wet-etch step in which aqueous HCl breaks the Sn-O bond of Sn(OH)$_{3}$-OGa(OH)$_{2}$(H$_{2}$O) (cluster model of an IGZO- or ITO-type oxide of In, Ga, Zn or Sn), 3 further explicit waters, etchant at 1 mol/L, its parts already together, a path on which the metal first binds the new group by PBE0-D3(BJ)/SMD//B3LYP-D4 (remark: this method missed its lab check; includes the metal's uptake of water; the metal may hold too few waters; forms with a further bridge, which can be much lower, were left out) → free energy of the Sn–Cl bond-forming transition state TS1 relative to the isolated reactants at 25 °C -34.6 kJ/mol, free energy at 25 °C of the intermediate with the bond unbroken and a new non-aqua ligand on the metal centre, relative to the isolated reactants -101.6 kJ/mol, ΔG‡(TS2) with respect to the separated reactants for Sn–O bond scission at 25 °C -54.0 kJ/mol, G(product complex) − G(separated reactants) at 25 °C -88.5 kJ/mol
4H-SiC (space group P63mc), Mg on Si's site next to interstitial C, on the quasi-cubic site of Si, net spin 0 μB at charge +2 and 1 μB at charge +1, in a metastable form at charge +1 by DD-r2SCAN (remark: the same atoms are lower as another defect; such values missed their lab check) → vertical emission energy for radiative electron capture at charge state +2 1.89 eV, vertical electron photoionization energy of the defect in charge state +1 2.98 eV, E$_{em}$^vert (h⁺ capture, initial q = +1) 0.52 eV, vertical excitation energy from the VBM to the defect level, initial charge state +2 1.61 eV
H-adsorbed GaAs(110) (θ = 8.9 H/nm², initially adsorbate-free surface), removal of one surface atom as GaH3(g), 1.35 nm² cell by RPBE//r2SCAN+rVV10 (remark: not checked against measurements; an upper bound) → removal energy at the easiest site found, with any ligands taken from the surface 3.50 eV
a single Ir adatom on Si(111), with one F on each top Si atom by transition-state theory on r2SCAN+rVV10 (remark: this method missed its lab check on barriers; it lies within the top layers, so is no ordinary adatom; the saddle lies beneath the surface; may depend on the cell and k-mesh; an idealized termination) → site-to-site jump frequency per path along the easiest direction at 25 °C 2000 s⁻¹, site-to-site jump frequency per path along the easiest direction at 100 °C 130000 s⁻¹, site-to-site jump frequency per path along the easiest direction at 250 °C 1.6e+07 s⁻¹, site-to-site jump frequency per path along the easiest direction at 400 °C 2.3e+08 s⁻¹
monoclinic ZrO2 (space group P21/c), Al on Zr's site next to La on Zr's site, charge -1, spin 1/2, about C1 symmetry, nucleus: Zr with 7 O at 2.02 to 2.34 Å, 3.62 Å from the atom with the most spin by HSE06 hybrid DFT (remark: this charge is never the stable one; the isotropic part lacks core polarization) → Zr-91 spin-dipolar hyperfine constant A$_{dip}$ (A∥ = A$_{iso}$ + 2A_dip) -0.95 MHz
a single B adatom on Cu(100) by transition-state theory on RPBE (remark: the same calculation in r2SCAN+rVV10 missed its lab check on barriers; the search for paths was incomplete; a saddle lies slightly off the traced path; the prefactor is assumed, and may be tenfold off) → site-to-site jump frequency per path along the easiest direction at 25 °C 30000 s⁻¹, site-to-site jump frequency per path along the easiest direction at 100 °C 1.8e+06 s⁻¹, site-to-site jump frequency per path along the easiest direction at 250 °C 2e+08 s⁻¹, site-to-site jump frequency per path along the easiest direction at 400 °C 2.9e+09 s⁻¹
gas-phase oxidative addition Rh(EtCp)(CO) + CH3OH → RhH(CH3O)(EtCp)(CO) by ωB97X-D3(BJ) → S(products) − S(reactants) at 298 K and 1 bar -177.6 J/(mol K), zero-point energy correction to the reaction enthalpy 1.1 kJ/mol
vitreous Ta$_{3}$N$_{5}$, one Ar atom, at one cell's bottleneck, in a ring of 5 Ta and 5 N atoms, centred 1.68 Å from the nearest atom of the undisturbed glass, closest contact Ar to N 2.50 Å by transition-state theory on r2SCAN+rVV10 (remark: not checked against measurements; a learned potential made the glass; bonds of the glass change; a lower path may be missing; uncertain by an order of magnitude or more; a real film may be far more permeable) → cell-specific log10 permeability (mol/(m s Pa), dilute gas, T = 25 °C) -96.2, cell-specific log10 permeability (mol/(m s Pa), dilute gas, T = 200 °C) -66.0, cell-specific log10 permeability (mol/(m s Pa), dilute gas, T = 400 °C) -50.7